Crystal & Space group & Method & Remark & Result & observed \\
\hline
SiC$_{3}$ & P-4m2 & GGA-PBEsol & - & mass density 3.361 g cm⁻³; mean nearest-neighbour (NN) spacing 1.684 Å; average distance between C and its 4 nearest neighbours 1.700 Å; average distance between Si and its 4 nearest neighbours 1.827 Å & - \\
vacancy-ordered double perovskite Rb$_{2}$SnCl$_{6}$ & - & GGA-PBEsol & - & mass density 3.249 g cm⁻³; mean nearest-neighbour (NN) spacing 2.695 Å; unit-cell edge length a 10.09 Å; mean shortest distance from Cl to any other atom 2.445 Å & a = 10.12 Å (K2PtCl6 type (J11)) \\
FeMo$_{2}$Ni$_{2}$ & C2/m & GGA-PBE & not the ground state & mass density 9.459 g cm⁻³; mean nearest-neighbour (NN) spacing 2.484 Å; unit-cell edge length a 12.30 Å; unit cell dimension b 4.111 Å; cell length c 2.560 Å; angle β between the conventional lattice vectors a and c 97.95 deg & - \\
Cu3NbSe2S2 & Cmm2 & GGA-PBE & - & mass density 4.707 g cm⁻³; mean nearest-neighbour (NN) spacing 2.367 Å; unit-cell edge length a 7.824 Å; unit cell dimension b 8.102 Å; cell length c 5.627 Å; average distance between S and its 4 nearest neighbours 2.344 Å & - \\
defect chalcopyrite ZnGa$_{2}$Se$_{4}$ & - & GGA-PBEsol & - & mass density 5.253 g cm⁻³; mean nearest-neighbour (NN) spacing 2.426 Å; unit-cell edge length a 5.505 Å; cell length c 10.86 Å; average distance between Ga and its 4 nearest neighbours 2.423 Å & density 5.21 g/cm³ (defect chalcopyrite, structure uncertain), a = 5.496, c = 10.99 Å (defect chalcopyrite, 298 K, structure assignment uncertain) \\
ordered Mg$_{0.5}$Hg$_{0.5}$Te & P-4m2 & GGA-PBEsol & - & mass density 5.882 g cm⁻³; mean nearest-neighbour (NN) spacing 2.794 Å; average distance between Mg and its 4 nearest neighbours 2.784 Å; average distance between Hg and its 4 nearest neighbours 2.821 Å & - \\
B2 AlCo & Pm-3m & GGA-PBEsol & - & mass density 6.344 g cm⁻³; mean nearest-neighbour (NN) spacing 2.444 Å; average distance between Al and its 12 nearest neighbours 2.570 Å; average distance between Co and its 12 nearest neighbours 2.570 Å & density 6.14 g/cm³ (B2, from lattice parameters) \\
WMo$_{2}$VS$_{6}$O$_{2}$ & Cm & PBE+D3(BJ) & - & mass density 5.587 g cm⁻³; mean nearest-neighbour (NN) spacing 2.203 Å; unit-cell edge length a 24.32 Å; unit cell dimension b 3.056 Å; cell length c 5.293 Å; angle β between the conventional lattice vectors a and c 100.4 deg & - \\
ZrSc$_{7}$N$_{8}$ & Fm-3m & GGA-PBE & - & mass density 4.678 g cm⁻³; mean nearest-neighbour (NN) spacing 2.252 Å; unit-cell edge length a 9.027 Å; average distance between Sc and its 6 nearest neighbours 2.258 Å; average distance between Zr and its 6 nearest neighbours 2.245 Å & - \\
SnPb3C2Ge2 & R3m & GGA-PBEsol & - & mass density 8.295 g cm⁻³; mean nearest-neighbour (NN) spacing 2.375 Å; unit-cell edge length a 3.482 Å; cell length c 52.04 Å; mean shortest distance from Pb to any other atom 2.293 Å; mean shortest distance from Sn to any other atom 2.139 Å & - \\
NbSi2C3 & Cmc21 & GGA-PBE & - & mass density 4.466 g cm⁻³; mean nearest-neighbour (NN) spacing 1.916 Å; unit-cell edge length a 9.942 Å; unit cell dimension b 5.689 Å; cell length c 4.868 Å; average distance between Si and its 4 nearest neighbours 1.881 Å & - \\
TiSn$_{2}$O$_{6}$ & C222 & GGA-PBE & - & mass density 3.142 g cm⁻³; mean nearest-neighbour (NN) spacing 1.876 Å; unit-cell edge length a 6.007 Å; unit cell dimension b 10.28 Å; cell length c 6.528 Å; average distance between Ti and its 4 nearest neighbours 1.813 Å & - \\
ordered Al$_{0.5}$Ga$_{0.5}$ & P4/mmm & r²SCAN & - & mass density 4.869 g cm⁻³; mean nearest-neighbour (NN) spacing 2.829 Å; average distance between Al and its 12 nearest neighbours 2.860 Å; average distance between Ga and its 12 nearest neighbours 2.860 Å & - \\
Mg$_{3}$CuAg$_{4}$ & C222 & GGA-PBEsol & - & mass density 7.106 g cm⁻³; mean nearest-neighbour (NN) spacing 2.747 Å; unit-cell edge length a 5.549 Å; unit cell dimension b 8.549 Å; cell length c 5.595 Å; average distance between Cu and its 12 nearest neighbours 2.857 Å & - \\
CaMg$_{3}$F$_{8}$ & Pm-3m & GGA-PBEsol & - & mass density 3.388 g cm⁻³; mean nearest-neighbour (NN) spacing 2.178 Å; unit-cell edge length a 5.064 Å; average distance between Ca and its 8 nearest neighbours 2.262 Å; average distance between Mg and its 8 nearest neighbours 2.171 Å & - \\
olivine LiFeAsO$_{4}$ & - & GGA-PBE & not the ground state & mass density 4.165 g cm⁻³; mean nearest-neighbour (NN) spacing 1.825 Å; unit-cell edge length a 10.68 Å; unit cell dimension b 6.112 Å; cell length c 4.926 Å; average distance between Fe and its 6 nearest neighbours 2.171 Å & - \\
ordered Be$_{3}$Zn$_{0.5}$Cd$_{0.5}$O$_{4}$ & Imm2 & GGA-PBEsol & - & mass density 4.205 g cm⁻³; mean nearest-neighbour (NN) spacing 1.668 Å; unit-cell edge length a 5.588 Å; unit cell dimension b 6.816 Å; cell length c 7.462 Å; average distance between Zn and its 4 nearest neighbours 1.944 Å & - \\
ordered AlSb$_{0.8}$As$_{0.2}$ & I-4 & GGA-PBE & - & mass density 4.021 g cm⁻³; mean nearest-neighbour (NN) spacing 2.598 Å; unit-cell edge length a 9.689 Å; cell length c 6.131 Å; average distance between Sb and its 4 nearest neighbours 2.692 Å & - \\
Nb$_{3}$MoS$_{3}$Se$_{2}$Te$_{3}$ & Pm & PBE+D3(BJ) & - & mass density 6.585 g cm⁻³; mean nearest-neighbour (NN) spacing 2.545 Å; unit-cell edge length a 5.921 Å; unit cell dimension b 3.296 Å; cell length c 13.16 Å; angle β between the conventional lattice vectors a and c 96.71 deg & - \\
Zn$_{3}$F$_{2}$Br$_{4}$ & I4/mmm & GGA-PBEsol & - & mass density 4.261 g cm⁻³; mean nearest-neighbour (NN) spacing 2.231 Å; unit-cell edge length a 7.469 Å; cell length c 7.737 Å; average distance between Zn and its 2 nearest neighbours 2.113 Å & - \\
CdMgZn$_{4}$Se$_{6}$ & P3m1 & LDA & - & mass density 5.238 g cm⁻³; mean nearest-neighbour (NN) spacing 2.445 Å; unit-cell edge length a 4.004 Å; cell length c 19.92 Å; average distance between Zn and its 4 nearest neighbours 2.432 Å; average distance between Mg and its 4 nearest neighbours 2.506 Å & - \\
HfZrSn2O8 & Pmm2 & r²SCAN & - & mass density 4.295 g cm⁻³; mean nearest-neighbour (NN) spacing 1.976 Å; unit-cell edge length a 4.005 Å; unit cell dimension b 6.476 Å; cell length c 9.466 Å; average distance between Hf and its 5 nearest neighbours 2.022 Å & - \\
AlIn3Ga2As6 & P1 & GGA-PBEsol & - & mass density 5.235 g cm⁻³; mean nearest-neighbour (NN) spacing 2.501 Å; unit-cell edge length a 7.198 Å; unit cell dimension b 7.200 Å; cell length c 7.202 Å; average distance between In and its 4 nearest neighbours 2.618 Å & - \\
GaBAl$_{2}$N$_{2}$P$_{2}$ & Pm & GGA-PBEsol & - & mass density 3.526 g cm⁻³; mean nearest-neighbour (NN) spacing 1.868 Å; unit-cell edge length a 5.358 Å; unit cell dimension b 3.361 Å; cell length c 5.876 Å; angle β between the conventional lattice vectors a and c 92.83 deg & - \\